[HISS] Ge6Se8Sn (R-3, rhombohedral), atomically thin sheet, 1L: average electron effective mass = 0.36 m_0
[r²SCAN] CdPb3S2Te2 (Pm, monoclinic), Na substitutional on Cd (NaCd), 1 out of 4 (remark: doubtful): ΔE_sub = -0.98 eV